First-principles data

BaAgBiS₃ [P2₁/m] by PBEsol → VRH shear modulus G 24.78 GPa, E_VRH 63.40 GPa, maximum zone-centre phonon frequency ω_max of the modelled cell 259.9 cm^-1, νH 0.279, vL (polycrystal) 3.671 km/s, polycrystalline shear wave velocity 2.032 km/s
Mg₂CdBN₃ [P6₃/mmc] by PBEsol → VRH shear modulus G 26.10 GPa, E_VRH 72.29 GPa, single-crystal elastic constant C11 145.9 GPa, single-crystal elastic constant C12 110.6 GPa, single-crystal elastic constant C13 49.55 GPa, single-crystal elastic constant C33 229.4 GPa
TlPN₂ [Fd-3m] by rVV10 → VRH shear modulus G 99.70 GPa, E_VRH 251.0 GPa, single-crystal elastic constant C11 254.7 GPa, single-crystal elastic constant C12 133.0 GPa, single-crystal elastic constant C44 138.8 GPa
Y4Cu2LiAgC2 [I4/mmm] by PET-OMAD-S (machine-learned potential) → VRH shear modulus G 37.04 GPa, E_VRH 97.18 GPa, maximum zone-centre phonon frequency ω_max of the modelled cell 713.7 cm^-1, Y₂CuAgC–Y₂CuLiC mixing energy (P4/mmm endmembers as reference) 0.486 meV/atom, νH 0.312, vL (polycrystal) 4.916 km/s
CrMo2Ir6Zn3 [Cmmm] by MACE-MPA-0 (machine-learned potential) → VRH shear modulus G 117.3 GPa, E_VRH 306.1 GPa, maximum zone-centre phonon frequency ω_max of the modelled cell 224.0 cm^-1, MoIr₂Zn–CrIr₂Zn mixing energy (P4/mmm endmembers as reference) 13.44 meV/atom, νH 0.304, vL (polycrystal) 5.196 km/s
SrWO₄ [P2/c] by PBEsol → VRH shear modulus G 38.46 GPa, E_VRH 100.6 GPa, νH 0.308, vL (polycrystal) 4.531 km/s, polycrystalline shear wave velocity 2.387 km/s
ordered GeS₀.₄Se₀.₆ [R-3m] by PBEsol → VRH shear modulus G 50.37 GPa, E_VRH 121.3 GPa, single-crystal elastic constant C11 131.5 GPa, single-crystal elastic constant C12 28.05 GPa, single-crystal elastic constant C13 45.86 GPa, single-crystal elastic constant C33 112.1 GPa
NbV7Ru4 [Cm] by MACE-MPA-0 (machine-learned potential) → VRH shear modulus G 105.3 GPa, E_VRH 278.3 GPa, maximum zone-centre phonon frequency ω_max of the modelled cell 323.9 cm^-1, V₂Ru–Nb₂Ru mixing energy (I4/mmm endmembers as reference) 17.75 meV/atom, νH 0.321, vL (polycrystal) 6.862 km/s
Ag₂CuAl₉ [P-3m1] by PET-OMat-S (machine-learned potential) → VRH shear modulus G 7.12 GPa, E_VRH 20.70 GPa, single-crystal elastic constant C11 82.18 GPa, single-crystal elastic constant C12 69.59 GPa, single-crystal elastic constant C13 81.23 GPa, single-crystal elastic constant C33 94.09 GPa
Mg₃Zn₃S₂Te₃Se [Cm] by PBEsol → VRH shear modulus G 17.57 GPa, E_VRH 47.20 GPa, maximum zone-centre phonon frequency ω_max of the modelled cell 326.8 cm^-1, Mg₃Zn₃S₂Te₄–Mg₃Zn₃S₂Se₄ mixing energy (Cm endmembers as reference) 15.54 meV/atom, νH 0.343, vL (polycrystal) 4.168 km/s
TaNbAsP3 [Cm] by MACE-MPA-0 (machine-learned potential) → VRH shear modulus G 78.78 GPa, E_VRH 203.2 GPa, νH 0.290, vL (polycrystal) 5.989 km/s, polycrystalline shear wave velocity 3.259 km/s, θD from elastic constants 425.3 K
Mg₃HgRhNi [C2] by PET-OMat-S (machine-learned potential) → VRH shear modulus G 26.16 GPa, E_VRH 67.40 GPa, maximum zone-centre phonon frequency ω_max of the modelled cell 309.2 cm^-1, Mg₄RhNi–Hg₄RhNi mixing energy (I422 endmembers as reference) -46.64 meV/atom, νH 0.288, vL (polycrystal) 3.655 km/s